Calculated properties

* tantalum nitride (TaN) (P-6m2), bound H–vacancy pair, with the vacancy on the N site,, H coordinated by 6 Ta and 2 N: DFT-r2SCAN shortest H-Ta distance 2.24 Å, shortest H-N distance 2.89 Å, distance of H from the nearest ideal N site (a vacated one) 0.00 Å
* tantalum carbide (TaC) (Fm-3m), bound H–vacancy pair, with the vacancy on the C site,, nearest neighbors of H: 6 Ta: DFT-r2SCAN shortest H-Ta distance 2.31 Å, distance of H from the nearest ideal C site (a vacated one) 0.00 Å